Computed values

compound; space group; method; result
Hf2TiSe4; C2/m; r2SCAN; "minimum titanium–selenium bond distance d_min 2.62 Å; minimum hafnium–selenium bond distance d_min 2.66 Å"
monoclinic K3Pb2NpS6 (potassium lead neptunium sulfide); C2/m, monoclinic; r2SCAN+rVV10; "minimum neptunium–sulfur bond distance d_min 2.62 Å; minimum lead–sulfur bond distance d_min 2.94 Å; minimum potassium–sulfur bond distance d_min 3.11 Å"
hexagonal Sc3PtGa2Al3 intermetallic; P-62m, hexagonal; r2SCAN; "minimum gallium–aluminum bond distance d_min 2.59 Å; minimum platinum–aluminum bond distance d_min 2.61 Å; minimum scandium–platinum bond distance d_min 2.82 Å"
orthorhombic Ba5AuP2O; Cmc2_1, orthorhombic; r2SCAN+rVV10; "minimum barium–oxygen bond distance d_min 2.53 Å; minimum gold–phosphorus bond distance d_min 3.09 Å; minimum barium–phosphorus bond distance d_min 3.15 Å"
tetragonal Pr2Fe2O3Se2; I4/mmm, tetragonal; r2SCAN; "minimum iron–oxygen bond distance d_min 2.02 Å; minimum praseodymium–oxygen bond distance d_min 2.36 Å; minimum iron–selenium bond distance d_min 2.71 Å"
monoclinic Sr2Cu2ThSe5 (strontium copper thorium selenide); C2/m, monoclinic; r2SCAN+rVV10; "minimum copper–selenium bond distance d_min 2.43 Å; minimum thorium–selenium bond distance d_min 2.90 Å; minimum strontium–selenium bond distance d_min 3.06 Å"
hexagonal Mg3Rh3CuZn2 intermetallic; P-62m, hexagonal; r2SCAN; "minimum magnesium–copper bond distance d_min 2.51 Å; minimum magnesium–zinc bond distance d_min 2.56 Å; minimum rhodium–copper bond distance d_min 2.66 Å"
trigonal KPuVBr6 (potassium plutonium vanadium bromide); P-31c, trigonal; r2SCAN+U; "minimum vanadium–bromine bond distance d_min 2.67 Å; minimum plutonium–bromine bond distance d_min 2.89 Å; minimum potassium–bromine bond distance d_min 3.29 Å"